Calculated properties

clean Mo(110), ordered monolayer of the phosphonic acid C11H23O3P (R-PO(OH)2 → RPO3H* + ½ H2, R = undec-10-enyl), 4.77 molecules per nm², 1 per cell | rev-vdW-DF2 | N_gauche in the tails 0 per cell | number of adsorbate–surface bonds averaged over the molecules 3 per molecule | average adsorbate–substrate bond length d(O–Mo) 2.27 Å
gaseous SeEt2, name: diethylselenium | r2SCAN-D4//ωB97X-D3(BJ) (remark: not checked against measurements; the ion is at best metastable) | AEA (anion consists of loosely bound fragments) -0.45 eV | VDE of the anionic complex of weakly interacting fragments 1.92 eV
gaseous Ir(chd), name: (1,3-cyclohexadiene)iridium | binary-encounter-Bethe (BEB) theory on Hartree-Fock orbitals with an ωB97M-V threshold (remark: not checked against measurements; Hartree-Fock's electronic state may differ from DFT's) | total ionization cross section at an incident electron energy of 50 eV 19.6 Å² | total ionization cross section at an incident electron energy of 70 eV 20.5 Å² | total ionization cross section at an incident electron energy of 100 eV 19.9 Å² | total ionization cross section at an incident electron energy of 200 eV 15.7 Å² | total ionization cross section at an incident electron energy of 500 eV 9.22 Å² | total ionization cross section at an incident electron energy of 1000 eV 5.59 Å²
neutral Se atom interacting with a neutral Ag atom in vacuum, lowest electronic state found | scalar-relativistic r2SCAN | highest occupied molecular orbital energy at a separation of 0.3 Å -3.61 eV | highest occupied molecular orbital energy at a separation of 0.35 Å -2.28 eV | highest occupied molecular orbital energy at a separation of 0.4 Å -4.06 eV | highest occupied molecular orbital energy at a separation of 0.45 Å -2.08 eV | highest occupied molecular orbital energy at a separation of 0.5 Å -2.27 eV | highest occupied molecular orbital energy at a separation of 0.6 Å -2.31 eV
amorphous In-Zn oxide (In:Zn = 1:3), O atom (neighbours Zn at 1.96 Å (which has 4 O), Zn at 2.08 Å (4 O), In at 2.12 Å (6 O), In at 2.37 Å (5 O); 2.51 Å from the defect) at interstitial H (charge -1; as H on metal; nearest metals Zn at 1.7 Å, In at 1.9 Å, Zn at 2.6 Å, Zn at 2.8 Å and Zn at 3.2 Å) | r2SCAN (remark: such values missed their lab check; a learned potential made the glass; usually not the lowest form at this charge) | ¹⁷O quadrupole coupling constant (C_Q) 2.66 MHz | electric-field-gradient (EFG) asymmetry η 0.75
[Ru(H₂PO₄)(H₂O)₅]²⁺(aq), octahedral, doublet, ligand bound by 1 phosphoryl O, protonated at phosphoryl O ×2; ligand, in any protonation state: phosphate | ωB97M-V/SMD//B3LYP-D4 with no outer waters | ε_HOMO -10.202 eV | ε_LUMO (orbital may be diffuse) -1.520 eV | continuum solvation energy -964.9 kJ mol⁻¹ | dipole moment in the center-of-mass frame 14.94 D
aqueous speciation reaction [VO(OH)₃] + C₂H₅NO₂ = [VO₂(C₂H₄NO₂)(H₂O)] + H₂O, ligand, in any protonation state: glycinate | ωB97M-V/SMD//B3LYP-D4 with no outer waters (remark: not checked against measurements, and ωB97M-V/SMD's mean absolute error on binding constants is 8.1 log units) | log Keq at 25 °C 1.0 | ΔrG° at 25 °C -5.9 kJ mol⁻¹
adsorption structure of SOCl₂ on unterminated cubic TaN(100), distorted, coverage 0.65 per nm², reacted: split into SO (on Ta) and 2 × Cl (on Ta), 2 S-Cl bonds opened | vdW-DF2 (remark: distant slab atoms move, so it may depend on the cell's size; the thin slab distorts; the surface is metastable, as it has a lower form) | shortest bond length between an O atom of the adsorbate and an Ta atom of the surface 1.96 Å
clean Cu(111), O atom (bonded to H and S) of intact adsorbed MeSO3H, coverage 1.14 per nm² | r2SCAN ΔSCF on r2SCAN+rVV10 geometries (remark: its lab check passed, but had no case like this) | O 1s core-level binding energy relative to EF (calibrated against one experimental peak) 533.25 eV
the gas-phase ligand exchange Hf(N(CH3)2)4 + AlH3 → HfH(N(CH3)2)3 + AlH2(N(CH3)2) | ωB97X-D3(BJ) | length of the new hafnium–hydrogen bond in the first reaction product 1.90 Å | Mayer bond index for the Hf-H bond formed in the first product 0.98 | net atomic charge of Hf in the first product by Hirshfeld partitioning 0.61 e | Al-N bond length in the second product (bond formed by the reaction) 1.77 Å | Mayer bond index for the Al-N bond formed in the second product 1.20 | q_Hirshfeld(Al) in product 2 0.49 e
the I2 stacking fault on (0001) in a random hcp Ru0.833Rh0.167 alloy, without segregation | r2SCAN (remark: rough) | dilation normal to the fault plane 0.07 Å
SiCl₄/Ni(100), clean surface, coverage 1.04 per nm², intact | vdW-DF2 (remark: the same calculation in r2SCAN+rVV10 missed its lab check; at best metastable, as a reacted form is lower in r2SCAN+rVV10) | ΔE_ads (negative means binding) -0.40 eV
In-Zn-O in the amorphous phase (In:Zn at. ratio 1:2), O atom (bonded to 2 In and 2 Zn; 2.58 Å from the defect) at interstitial H (charge -1; as H on metal; nearest metals Zn at 1.6 Å, In at 2.0 Å, Zn at 2.3 Å, Zn at 2.8 Å and In at 3.3 Å) | r2SCAN (remark: such values missed their lab check; a learned potential made the glass; usually not the lowest form at this charge) | ¹⁷O quadrupole coupling constant (C_Q) 2.33 MHz | electric-field-gradient (EFG) asymmetry η 0.61
amorphous indium gallium zinc oxide with an atomic ratio of In:Ga:Zn = 1:1:4, Zn atom (bonded to 4 O; 3.75 Å from the defect) at an O vacancy (charge 0; the missing O was bonded to 4 Zn; nearest metals Zn at 1.7 Å, Zn at 1.9 Å, Zn at 1.9 Å, Zn at 3.0 Å and In at 3.4 Å) | r2SCAN (remark: such values missed their lab check; a learned potential made the glass) | ⁶⁷Zn quadrupolar coupling constant C_Q 18.4 MHz | electric-field-gradient (EFG) asymmetry η 0.75
OH-terminated α-cristobalite SiO₂(101) with 4.9 single Si-OH groups per nm², band of the Hf-N stretch of N bonded to two C and Hf (mixed with the rock of CH3 bonded to N; one mode per cell) at the reacting site after the step O-H* + HfCp(NMe2)3 → O-Hf(C5H5)(NMe2)2* + HNMe2, 1.6 nm² cell | PBEsol (remark: such values missed their lab check in r2SCAN+rVV10; the product may have lower forms) | harmonic vibrational wavenumber ν̃ 528 1/cm
diffusion of the Ni vacancy along the coincidence interface of Si-terminated NiSi2(111) with Si-terminated 3C-SiC(111), matched at 9:13 surface cells, rotated by 13.9°, SiC strained by 2.9% and 2.9% | RPBE (remark: the same calculation in r2SCAN missed its lab check; an idealized interface) | activation energy for migration along [1̄01] 1.55 eV | activation energy for migration along [12̄1] 1.55 eV | lowest-direction migration energy relative to bulk -0.29 eV | migration barrier in the easiest direction minus the bulk's, plus the segregation energy -0.91 eV